First-principles data

Crystal  Space group  System  Functional  Remark  Surface energy [J/m2]
CoCuSi2 (010) surface  #26  5.6 Å slab  MACE-MPA-0 (machine-learned potential)  -  1.39
CdHgZnTe3 (100) surface  #44  4.5 Å slab  DFT (PBEsol)  -  0.22
Mg2SnSiN4 (100) surface  #82  9.5 Å slab  PW91  doubtful: it includes the strain energy of another functional's geometry  2.79
Cu5Zn2  R-3m  (11-20) surface, 5.3 Å film  DFT (PBEsol)  doubtful: it includes the strain energy of another functional's geometry  2.08
α-potassium hydrogen fluoride (100) surface  -  8.4 Å slab  DFT-LDA  doubtful: it includes the strain energy of another functional's geometry  0.37
rock-salt BaO  Fm-3m  (110) surface, 7.8 Å film  DFT (PBEsol)  -  0.69
orthorhombic chromium orthovanadate (110) surface  -  13.8 Å slab  DFT (PBEsol)  -  1.43
WMoGeSi3 (010) surface  #38  6.8 Å slab  DFT-LDA  doubtful: it includes the strain energy of another functional's geometry  2.40